Simulation summary

Task: estimate the r²SCAN result for Ti2ZrGeO8 (I-42m) (on the lattice of Hf2ZrGeO8).
Answer: theoretical band gap E_g 2.76 eV

Q: What does HSE06+D3(BJ) give for C18H10O4 (P-1) (remark: doubtful: the cell isn't fully relaxed)?
A: The theoretical E_g^dir is 2.315 eV and the orientationally averaged effective hole mass (harmonic average) is 0.977 m_e.

Task: estimate the r²SCAN result for PtCu3 (P4/nmm) (+2.4% biaxial strain in the (001) plane, other dimensions held).
Answer: electronic density of states near the Fermi level (within about 0.2 eV) 0.471 states/eV per atom and direction-averaged in-plane stress σ_ip (positive for tension) 8.556 GPa

Q: What does r²SCAN give for La₅Ga₄ (C2/m)?
A: The unit-cell edge length a is 11.29 Å, the b-axis lattice constant is 4.746 Å, the unit-cell edge length c is 10.74 Å, the density is 6.279 g/cm³, the ⟨d_NN⟩ is 2.950 Å and the angle β between the conventional lattice vectors a and c is 116.5 degrees.

Q: What does rSCAN give for Tl₂GeClBr₃ (Immm)?
A: The orientationally averaged effective hole mass (harmonic average) is 0.147 m_e and the median optical transition energy is 5.039 eV.

Task: estimate the r²SCAN result for Sr₄PbS₅ (I4/mmm).
Answer: orientationally averaged effective hole mass (harmonic average) 0.264 m_e

Task: estimate the HSE result for Zn₃Hg₂S₄Te (Imm2).
Answer: E_f -0.58 eV per atom

Task: estimate the r²SCAN result for Pt3Ge (Imma).
Answer: cell volume per atom 15.3 Å³ per atom